First-principles data

ordered In0.5Al0.5Se (Cc, no. 9), (010) surface plane, 4.3-Å-thick slab; DFT-HSE06; ionization potential (IP) 5.4 eV
ZrTaCoSi2 (I-4m2, no. 119); DFT-r2SCAN; c13 121.5 GPa; c33 303.6 GPa; c44 55.80 GPa; largest atomic spin magnetic moment 1.533 μ_B; Poisson's ratio (Hill) 0.329; polycrystalline longitudinal elastic wave velocity v_l 5.575 km/s
AuCu5Sn6 (P-31m, no. 162), (11-20) surface plane, 7.2-Å-thick slab; DFT-HSE06 (remark: doubtful: it includes the strain energy of another functional's geometry); E_surf 0.8 J/m^2
Bi2Sb2Te3 (R-3m), (11-20) surface, 6.6 Å film; DFT-r2SCAN; work function φ 4.5 eV